Q: What does r2SCAN give for C solute in the Σ19 (331)/[1-10] symmetrical tilt grain boundary of fcc Cu (one solute per 1.11 nm² of boundary area) (remark: this method missed its lab check)?
A: The lowest segregation energy, referenced to an interstitial site in bulk Cu (negative values favour segregation) is -0.95 eV.